First-principles data

MgZnIn<sub>2</sub>F<sub>6</sub> (Fm-3m, cubic) was studied in PBEsol, where its compression modulus equals 79 GPa.